Computed values

According to LDA, Cs4Pt2S2TeSe in Cm (remark: doubtful) has an average high-frequency dielectric constant of 6.684 and a polarization-averaged long-wavelength refractive index of 2.585.